ScOBr [Pmmn], sheet, 3 layers
functional: HSEsol
electron effective mass m*: 1.03 m₀

InRbBr₂ [C2/c]
functional: r2SCAN meta-GGA
electron effective mass m*: 0.60 m₀

AlGaScP₃ [C222]
functional: r²SCAN+rVV10
electron effective mass m*: 0.54 m₀

HfS₂Cl₂ [C2/m]
functional: optB86b-vdW
remark: doubtful
electron effective mass m*: 2.32 m₀

Ag4BiSb3O4S4 [I4mm]
functional: OFR2
electron effective mass m*: 0.24 m₀

AgLaCaSe₃ [P2₁/m]
functional: DFT (PBEsol)
electron effective mass m*: 0.46 m₀

Ga2TeSe [C2/m], sheet, 1 layer
functional: HSE12
electron effective mass m*: 0.20 m₀

LaH₂I [P3̄m1], two-dimensional crystal, 2 layers thick
functional: LDA (VWN)
electron effective mass m*: 1.29 m₀

CaSrNI [R3̄m]
functional: r²SCAN+D3(BJ)-ATM+SOC
electron effective mass m*: 0.54 m₀

gamma-H4NBr [P4/nmm]
functional: HSE06+D3
electron effective mass m*: 0.35 m₀

Cd₂AgCu₃Si₂Te₈ [C2]
functional: r2SCAN meta-GGA
electron effective mass m*: 0.09 m₀

Fr2Sb3 [Fmmm]
functional: DFT (PBEsol)
remark: doubtful: the gap is so narrow that the bands may be inverted
electron effective mass m*: 0.48 m₀

In3GaSe4 [Cm]
functional: TASK
electron effective mass m*: 0.18 m₀

HfS₂ [R3̄m], two-dimensional crystal, 1L
functional: rVV10
electron effective mass m*: 0.44 m₀

Y2SSe2 [Immm]
functional: WC
electron effective mass m*: 0.42 m₀

ordered ZnS₀.₂₅Te₀.₇₅ [I4̄2m]
functional: DFT (PBEsol)
electron effective mass m*: 0.11 m₀

In₂SSe₂ [C2/m]
functional: rVV10
electron effective mass m*: 0.10 m₀

Zn₂Cd₃MgSe₆ [Cm]
functional: r2SCAN meta-GGA
electron effective mass m*: 0.13 m₀

WMoSSe3 [P2/m], sheet, 2 layers
functional: HISS
remark: doubtful
electron effective mass m*: 0.47 m₀

NaSnBr3 [Cmc21]
functional: r²SCAN+rVV10
electron effective mass m*: 0.58 m₀

Zn2Si2PSb2As [C2]
functional: PBEsol+D3(BJ)
electron effective mass m*: 0.11 m₀

BiAgRb₂Cl₆ [I4/m]
functional: DFT-LDA
electron effective mass m*: 0.47 m₀

In₄RbI₅ [I4/m]
functional: HISS
electron effective mass m*: 0.39 m₀

SnPb₂STeSe [Cmcm]
functional: EV93
electron effective mass m*: 0.23 m₀

SiGe3S8 [P1]
functional: HSE06+D3(BJ)
electron effective mass m*: 0.81 m₀

TaMg₂N₃ [C2/c]
functional: r2SCAN meta-GGA
electron effective mass m*: 0.61 m₀

ZnS₂C₂O₆F₆ [R3̄]
functional: HSE06+D3
electron effective mass m*: 1.62 m₀

MnCaOS [Cmc2₁]
functional: r2SCAN meta-GGA
remark: not the ground state
electron effective mass m*: 1.30 m₀

Zn₃BeS₄ [P4̄3m]
functional: HSE06 hybrid DFT
electron effective mass m*: 0.24 m₀

Sr5Ta2Sb2O15 [P3m1]
functional: r2SCAN meta-GGA
electron effective mass m*: 0.99 m₀

Cu₂MgSiS₂TeSe [Cm]
functional: PBEsol+D3(BJ)
electron effective mass m*: 0.27 m₀

SrHN [I4mm]
functional: DFT (PBEsol)
electron effective mass m*: 0.29 m₀